Calculated properties

Compound; Space group; Functional; Remark; Enthalpy of mixing ΔH_mix from the Cmmm end members Nb2SbO7F and Ta2SbO7F [meV atom⁻¹]
orthorhombic TaNbSbO7F; Amm2, orthorhombic; HSE; doubtful: the cell and its end members may not have kept one structure; 0.062